DFT results

compound, symmetry, theory, remark, result, expt.
Td-WTe2, -, r²SCAN, "the same as without the splitting, since it is a metal in r²SCAN", highest Γ-point phonon frequency including LO-TO splitting 240 cm⁻¹, -
rock-salt RbI, -, revPBE, -, highest Γ-point phonon frequency including LO-TO splitting 86.9 cm⁻¹; longitudinal optical phonon frequency at the Γ point 86.9 cm⁻¹, zone-centre LO phonon = 106 cm⁻¹ (at 77 or 295 K)
monoclinic Ga2S3, Cc, r2SCAN+rVV10, -, highest Γ-point phonon frequency including LO-TO splitting 434 cm⁻¹, "Ga2S3 (γ, F-43m): zone-centre LO phonon = 10.8 THz, or 360 cm⁻¹ (298 K, infrared reflectivity)"
KF, Fm-3m, RPBE, -, highest Γ-point phonon frequency including LO-TO splitting 281 cm⁻¹; longitudinal optical phonon frequency at the Γ point 281 cm⁻¹, zone-centre LO phonon = 324 cm⁻¹
hcp Zn, P63/mmc, vdW-DF2, "it relaxed far from the starting structure; the same as without the splitting, since it has no polar mode", highest Γ-point phonon frequency including LO-TO splitting 51.2 cm⁻¹, -
sulvanite (Cu3VS4), -, LDA, -, highest Γ-point phonon frequency including LO-TO splitting 465 cm⁻¹, -
AlN, F-43m, r²SCAN, -, highest Γ-point phonon frequency including LO-TO splitting 909 cm⁻¹; longitudinal optical phonon frequency at the Γ point 909 cm⁻¹, zone-centre LO phonon = 897 cm⁻¹ (zincblende)
ilmenite-type MnTiO3, -, r2SCAN+rVV10, with HSE06's ε∞, highest Γ-point phonon frequency including LO-TO splitting 774 cm⁻¹, -
ilmenite MgTiO3, -, "r2SCAN, harmonic", -, highest Γ-point phonon frequency including LO-TO splitting 815 cm⁻¹, -
chalcopyrite CuFeS2, -, r²SCAN, with PBEsol+U's ε∞, highest Γ-point phonon frequency including LO-TO splitting 383 cm⁻¹, -
cubic SiP2O7, Pa-3, PBE0, -, highest Γ-point phonon frequency including LO-TO splitting 1378 cm⁻¹, -
calcite-type FeBO3, R-3c, r2SCAN+D4, with HSE06's ε∞, highest Γ-point phonon frequency including LO-TO splitting 1393 cm⁻¹, -
wurtzite BeO, P63mc, revPBE, -, highest Γ-point phonon frequency including LO-TO splitting 1053 cm⁻¹, "zone-centre LO phonon = 1097 cm⁻¹ (wurtzite (bromellite), E1)"
CdCl2, R-3m, BLYP, it relaxed far from the starting structure, highest Γ-point phonon frequency including LO-TO splitting 211 cm⁻¹, -
rock-salt CaS, Fm-3m, revPBE+D3, -, highest Γ-point phonon frequency including LO-TO splitting 357 cm⁻¹; longitudinal optical phonon frequency at the Γ point 357 cm⁻¹, zone-centre LO phonon = 342 cm⁻¹
rutile-type ZnF2, -, revPBE+D3, -, highest Γ-point phonon frequency including LO-TO splitting 492 cm⁻¹, -
1T-TiSe2, -, r2SCAN+rVV10, "the same as without the splitting, since it is a metal in r²SCAN+rVV10", highest Γ-point phonon frequency including LO-TO splitting 302 cm⁻¹, -
rock-salt NbC, -, LAK, "the same as without the splitting, since it is a metal in LAK", highest Γ-point phonon frequency including LO-TO splitting 502 cm⁻¹, -
Cs2AgBiBr6 double perovskite, -, r2SCANh, -, highest Γ-point phonon frequency including LO-TO splitting 177 cm⁻¹, -
α-MoO3, Pnma, GGA-PBEsol, -, highest Γ-point phonon frequency including LO-TO splitting 1039 cm⁻¹, -
NiO, Fm-3m, B3LYP, -, highest Γ-point phonon frequency including LO-TO splitting 561 cm⁻¹; longitudinal optical phonon frequency at the Γ point 561 cm⁻¹, zone-centre LO phonon = 580 cm⁻¹
BN, F-43m, B3LYP, -, highest Γ-point phonon frequency including LO-TO splitting 1309 cm⁻¹; longitudinal optical phonon frequency at the Γ point 1309 cm⁻¹, "zone-centre LO phonon = 1305 cm⁻¹ (cubic, zero-pressure intercept of linear pressure fit, Raman spectroscopy)"
AlTi4N3, P63/mmc, BLYP, "the same as without the splitting, since it is a metal in BLYP", highest Γ-point phonon frequency including LO-TO splitting 569 cm⁻¹, -
cubic CeO2, -, GGA-PBE, -, highest Γ-point phonon frequency including LO-TO splitting 509 cm⁻¹; longitudinal optical phonon frequency at the Γ point 509 cm⁻¹, zone-centre LO phonon = 585 cm⁻¹ (F1u mode)